When Cd2K2Te3 (Imm2) is calculated with r²SCAN, the formation energy per atom is -0.86 eV atom⁻¹.

We ran PBE force theorem on NbO6V2 (P42/mnm) (transition: Curie) and found that its paramagnetic Curie temperature θp (force theorem) is 511 K, its spin-wave bandwidth (magnetic force theorem) is 275 meV and its magnon stiffness calculated with the force theorem is 554 meV Å².